{"compound": "MoSTe", "system": "2D sheet", "method": "r2SCAN+rVV10", "remark": "doubtful", "ionization potential (IP) [eV]": 6.1}